| compound | symmetry | case | functional | remark | result |
|---|---|---|---|---|---|
| aqueous cleavage of the Si-N bond of SiF3-N(SiH3)2 (a cluster model of silicon nitride) by NH2OH (by its O) | - | 3 further explicit waters, etchant at 1 mol/L, an alternative to the lowest path found, associative path | ωB97M-V/SMD//B3LYP-D4 | this method missed its lab check; ωB97M-V's Si-N barriers are far below those from measured etch rates | ΔG‡ at 25 °C (maximum rise in G from the reactants or any prior minimum) 62.4 kJ/mol |
| low-density amorphous InGaZnO4 (5.53 g/cm³) | - | In atom (bonded to 5 O; to 6 O without the defect; 2.50 Å from the defect) at an O vacancy (charge 0; the missing O was bonded to 2 In, 1 Ga and 1 Zn; nearest metals Ga at 1.4 Å, Zn at 1.6 Å, In at 2.5 Å, In at 2.9 Å and Ga at 3.1 Å) | DFT-r2SCAN | such values missed their lab check, which had only other elements; a learned potential made the glass | C_Q (e²qQ/h) of ¹¹⁵In 155 MHz; quadrupolar asymmetry 0.39 |
| Ga dangling bond back-bonded to three N atoms near the SiO2/GaN(1-100) interface | - | 0.6 Å into the GaN from interface 1 | DFT-r2SCAN | one site in one model; the same calculation in HSE06 failed its lab check on Si and SiC | effective correlation energy U_eff at charge state 0 0.95 eV |
| regular In–O bond near the interface between amorphous InGaZn4O7 and amorphous Al2O3 on top of it | - | 2.0 Å into the amorphous InGaZn4O7 from interface 2, total charge 0, reaction: In-O + H2 → In-H + H-O | DFT-r2SCAN | one path at one site in one model; only H's modes are counted; not checked against measurements | ZPE correction to Ea,fwd with ordinary hydrogen (protium) -0.020 eV; ZPE correction to Ea,fwd with D in place of H -0.014 eV; zero-point correction to the reverse barrier with hydrogen -0.108 eV; ZPVE correction to the reverse reaction barrier with D -0.076 eV; reaction ZPE change, products minus reactants, with ¹H 0.088 eV; ZPE correction to the reaction energy (D) 0.062 eV |
| amorphous SiO2 bearing 4.1 silicon-bound CH3 groups per square nanometer | - | Cl atom (bonded to Hf; Cl-Hf 2.32 Å; one of 2 alike) of intact adsorbed HfCl4, coverage 0.69 per nm² | r2SCAN+rVV10 | one small patch, and a learned potential made the glass; at best metastable, as a reacted form is lower | Δz above the uppermost heavy atom of the adsorbate-free surface 1.9 Å |
| aqueous [Sn(HO2)2(OH)2(H2O)2] | - | octahedral, singlet, ligand bound by 2 O, protonated at O ×2; ligand, in any protonation state: peroxide | ωB97M-V/SMD//B3LYP-D4 with no outer waters | - | energy of the highest occupied molecular orbital -9.855 eV; lowest unoccupied molecular orbital (LUMO) energy (state may be diffuse) 0.275 eV; continuum solvation energy -164.3 kJ/mol; dipole moment 9.81 D |
| HfI2 adsorbed on Hf/N-terminated HfN(100) | - | - | rev-vdW-DF2 | this method missed its lab check | formation energy E_f with respect to solid hafnium and gaseous HI and H2 -4.14 eV |
| rutile (titanium dioxide) | - | Be at the Ti position, in the growth that favours it most, with chemical potentials relative to the elements of -4.85 eV for Be and -7.76 eV for Ti | r2SCAN with HSE06 band edges | not checked against measurements | formation energy (charge +2, Fermi level at VBM) 1.83 eV; formation energy (charge +1, Fermi level at VBM) 2.84 eV; formation energy (charge 0, Fermi level at VBM) 4.28 eV; formation energy (charge -2, Fermi level at VBM) 5.22 eV; formation energy with the Fermi level at midgap 1.84 eV |
| gaseous NbO2F | - | name: fluorodioxoniobium | ωB97X-D3(BJ) | - | harmonic vibrational frequency of mode 1 of 6 (ascending order) 162 1/cm; harmonic vibrational frequency of mode 2 of 6 (ascending order) 218 1/cm; harmonic vibrational frequency of mode 3 of 6 (ascending order) 342 1/cm; harmonic vibrational frequency of mode 4 of 6 (ascending order) 662 1/cm; harmonic vibrational frequency of mode 5 of 6 (ascending order) 1007 1/cm; harmonic vibrational frequency of mode 6 of 6 (ascending order) 1058 1/cm |
| monoclinic zirconium dioxide | - | Na in an interstitial position, in the growth that favours it most, with chemical potentials relative to the elements of -0.1 eV for Na | r2SCAN with HSE06 band edges | a lower state may be missing; not checked against measurements | formation energy (charge +1, Fermi level at VBM) -1.83 eV; formation energy with the Fermi level at midgap 0.77 eV |
| gas-phase dissociative electron attachment e⁻ + MoO2MeCl → MoO2Cl + CH3⁻ | - | - | r2SCAN-D4//ωB97X-D3(BJ) | not checked against measurements | reaction threshold energy from thermochemistry at 0 K 3.03 eV |
| Al(dmap)(CH3) adsorbed on Ni(111) | - | dmap: 1-dimethylamino-2-propoxide | r2SCAN+rVV10//rev-vdW-DF2 | the same calculation in rev-vdW-DF2 missed its lab check | E_f [Al(s)/CH4(g)/H2O(g)/NH3(g)/H2(g) references] 2.21 eV |
| one Ir atom on free-standing monolayer GaS with one S vacancy in the upper face | - | - | r2SCAN+rVV10 | not checked against measurements; the highest hop lies on one face, not in the crossing | activation energy for penetration of the sheet from its lowest-energy site 6.07 eV |
| intermediate in the aqueous cleavage of the Si-H bond of Si(OH)2F-H by HF | - | 3 further explicit waters, etchant at 1 mol/L, associative path; at this point: adduct | B3LYP-D4/C-PCM | - | Si–H_LG distance (LG: leaving group) 1.476 Å |
| Mg2TiIr5B2 | P4/mbm | r2SCAN structure | r2SCAN with spin–orbit coupling + Boltzmann transport with a constant mean free path | the same calculation in r2SCAN missed its lab check; the mean Hall coefficient's sign depends on the scattering that is assumed; so anisotropic that a polycrystal's value can lie far from the mean | low-field ordinary Hall constant at 295 K for a field applied along the a direction (positive if hole-like) 7.54 ×10⁻¹⁰ m³/C; ordinary Hall resistivity per unit field ρH/B at 295 K for weak B along c (negative for electron-like conduction) -8.63 ×10⁻¹⁰ m³/C; orientationally averaged weak-field ordinary Hall coefficient at 295 K 2.15 ×10⁻¹⁰ m³/C |
| bare (100) face of TiN | - | reaction BuPO3H2 → O2P(OH)Bu* + H* (by O-H scission, with the H going to the surface's N; BuPO3H2 = butylphosphonic acid), 1.16 nm² cell | RPBE//r2SCAN+rVV10 | not checked against measurements | final-state energy with products adsorbed, relative to reactants at infinite separation -0.68 eV |
| the reaction SiF3N(CH3)2* → N(CH3)2* + SiF3* on Si-terminated tetragonal MoSi2(112) | - | - | RPBE//rev-vdW-DF2 | not checked against measurements | reaction energy with each species adsorbed separately -0.98 eV |
| Si–O bond-breaking reaction of the HF2⁻ anion with the tin silicate cluster Si(OH)3-OSn(OH)3 in water | - | 3 further explicit waters, etchant at 1 mol/L, associative path | ωB97M-V/SMD//B3LYP-D4 | this method missed its lab check; includes the metal's uptake of water; the metal may hold too few waters; forms with a further bridge, which can be much lower, were left out | ΔE(IM3, adduct) relative to separated reactants -120.5 kJ/mol; electronic energy of the fourth transition state relative to the separated reactants (Si-O breaks and H transfer) -102.3 kJ/mol; Eel(product complex) − Eel(separated reactants) -138.0 kJ/mol |
| gaseous AlH(nPr) | - | name: hydrido(propyl)aluminium | ωB97M-V without VV10//ωB97X-D3(BJ) | not checked against measurements | static electronic polarizability (αxx + αyy + αzz)/3 12.0 Å³ |
| gaseous InH(NH2)2 | - | name: diamidohydridoindium | r2SCAN-D4//ωB97X-D3(BJ) | not checked against measurements | vertical ionization potential 8.36 eV; AIE 8.19 eV; EA_adiab 0.46 eV; anion vertical electron detachment energy (VEDE) 1.13 eV |
| RuAl (ruthenium aluminide) | #221 | Fe at the Al position | DFT-PBEsol | - | on-site magnetic moment of the Fe point defect, component along the net moment of the supercell 2.37 Bohr magnetons |
| wurtzite CoO(0001) with 5.7 bridging OH per nm² (a model of native cobalt oxide) | - | tricarbonyl(trimethylenemethane)ruthenium adsorbed, 1.40 nm² cell, gas at 10 Pa | transition-state theory on r2SCAN+rVV10 | not checked against measurements | log₁₀ of the equilibrium fractional surface coverage of the undissociated molecule at 250 °C, reactions excluded -7.4 |
| nickel interstitial in amorphous CaMgSi2O6 | - | charge +2, mean over cells' lowest sites | DFT-r2SCAN | a learned potential made the glass | Bader effective charge of Ni, positive for electron loss 1.29 e; total magnetization 2 Bohr magnetons |
| reaction Al(iPr-amd)Cl2* → AlCl2* + iPr-amd* on Al-terminated θ-CuAl2(001) | - | iPr-amd: N,N'-diisopropylacetamidinate | r2SCAN+rVV10//rev-vdW-DF2 | the same calculation in rev-vdW-DF2 missed its lab check | activation energy (Ea) relative to the adsorbed reactant state 1.27 eV; transition-state energy relative to the gas-phase reactant -0.21 eV |